compound & case & functional & remark & result \\
\hline
amorphous HfO$_{2}$ with 6.7×10¹⁴ OH/cm² & reaction HfCl4 → HfCl3* + Cl* at a full inhibitor layer of butanoic acid (bound by nPrCOOH + OH* → C4H7O2* + H2O; 5.0 per nm²), supercell area 1.19 nm², p$_{gas}$ = 10 Pa & transition-state theory on optB88-vdW//r2SCAN+rVV10 & not checked against measurements; from a constrained structure, not a true saddle; in the adsorbed product the ligand only bridges to the surface; one patch of a glass that a learned potential made; other bonds change too; the inhibitors move aside, over an unknown barrier; the product can fall back, so it assumes a further step that takes 1 s; the top may be a constrained point on the way into the layer; the top of the way in, as none of the reaction's own was located; with estimated vibrations & log10 of the net turnover frequency in s⁻¹ at 150 °C, neglecting competing reactions -12.6; log10 of the net turnover frequency in s⁻¹ at 250 °C, neglecting competing reactions -10.5; log10 of the net turnover frequency in s⁻¹ at 350 °C, neglecting competing reactions -10.2 \\
clean TiN (100) facet & reaction [C7H5O2]* + Ru(tmm)(CO)3 → [C7H5O2]Ru(tmm)(CO)2* + CO (Ru(tmm)(CO)3 = tricarbonyl(trimethylenemethane)ruthenium) at a full inhibitor layer of benzoic acid (bound by PhCOOH → C7H5O2* + ½ H2; 5.6 per nm²), less one molecule per cell,, 1.78 nm² surface unit cell & r2SCAN+rVV10 & not checked against measurements; from a constrained structure, not a true saddle & E$_{TS}$ − E(separated reactants) 6.69 eV; activation barrier relative to the adsorbed state 7.12 eV \\
bare Ru(0001) & HfCl4 adsorbed on a full inhibitor layer of benzenethiol (bound by PhSH → C6H5S* + ½ H2; 1.9 per nm²), 1.57 nm² cell & rev-vdW-DF2//r2SCAN+rVV10 & not checked against measurements & adsorption energy for molecular (undissociated) adsorption, negative if favorable -0.73 eV \\
clean W(110) & reaction MoCl5 → MoCl5* (between the inhibitors) at a full inhibitor layer of butanethiol (bound by BuSH → C4H9S* + ½ H2; 6.1 per nm²), less one molecule per cell,, supercell area 1.48 nm², p$_{gas}$ = 10 Pa & transition-state theory on r2SCAN+rVV10 & not checked against measurements; from a constrained structure, not a true saddle; the adsorbed precursor is ionized, so this holds only at about one per cell; the inhibitors move aside, over an unknown barrier; the reference layer relaxed to a lower form; the top may be a constrained point on the way into the layer; with estimated vibrations & Arrhenius activation energy of the reaction from the adsorbed state at 400 °C 0.62 eV; log10 of the prefactor of the reaction from the adsorbed state in s⁻¹ at 400 °C 12.2; log10 of the first-order rate constant for reaction of the adsorbed species, in s⁻¹, at 400 °C 7.5 \\
bare Cu(111) & reaction [C8H17O3P]H* + Hf(NMe2)4 → [C8H17O3P]Hf(NMe2)3* + HNMe2 (Hf(NMe2)4 = tetrakis(dimethylamido)hafnium) at a full inhibitor layer of octylphosphonic acid (bound by OctPO3H2 → PC8H18O3* + ½ H2; 5.4 per nm²), 1.48 nm² cell, gas at 10 Pa & transition-state theory on r2SCAN+rVV10 & not checked against measurements; from a constrained structure, not a true saddle; the final products' energy is unknown; with estimated vibrations & log10 of the net turnover frequency in s⁻¹ at 150 °C, neglecting competing reactions -109.8; log10 of the net turnover frequency in s⁻¹ at 250 °C, neglecting competing reactions -89.9; log10 of the net turnover frequency in s⁻¹ at 350 °C, neglecting competing reactions -76.3 \\
amorphous SiO$_{2}$ with 4.1×10¹⁴ OH/cm² & dicarbonyl(methylcyclopentadienyl)(nitrosyl)molybdenum adsorbed on a full inhibitor layer of (dimethylamino)trimethylsilane (bound by SiMe3(NMe2) + H* → SiC3H9* + C2H7N; 2.8 per nm²), less one molecule per cell,, supercell area 1.45 nm², p$_{gas}$ = 10 Pa & transition-state theory on HSE06-D3(BJ)//r2SCAN+rVV10 & not checked against measurements; one patch of a glass that a learned potential made; the slab has a lower form; with estimated vibrations & log10(θ) at adsorption-desorption equilibrium for the intact molecule, 250 °C, reactions ignored -7.1 \\
amorphous Si$_{3}$N$_{4}$ slab terminated by F (4.3 per nm²) and NH (4.3 per nm²) & bis(cyclopentadienyl)ruthenium adsorbed, 1.16 nm² surface unit cell & optB88-vdW//r2SCAN+rVV10 & not checked against measurements; one patch of a glass that a learned potential made; the slab has a lower form & adsorption energy for molecular (undissociated) adsorption, negative if favorable -0.78 eV \\